Computed values

Crystal, System, Theory, Remark, Estimated asymptotic outward kinetic energy of F₃Si for an initial recoil energy of 9.143 eV [eV]
"H-terminated Si₀.₅Ge₀.₅(100)-(2×1), one H per dimer atom, with F replacing H at 6.5 nm⁻²", "recoil ejection of F from the surface, F knocked outward at 0° to the surface normal, no atom higher, 1 F-Si bond to the substrate, 1.22 nm² supercell at 0 K", r²SCAN molecular dynamics, not checked against measurements; it's so stretched that it may come apart, 0.83